optB88-vdW gives W2IrCu (Cmmm) an E_form of 0.1 eV/atom.
LDA (VWN) gives TiMnGa (I4mm) (cell parameters taken from VMnGa) (remark: doubtful: the gap is so narrow that the bands may be crossed or inverted) a calculated energy gap of 0.0 eV.